Calculated properties

crystal  symmetry  case  functional  substitution energy [eV]
Si3Sn  P-4m2, no. 115  tin-site arsenic (site 2 of 2), 1 out of 6  r2SCAN  0.15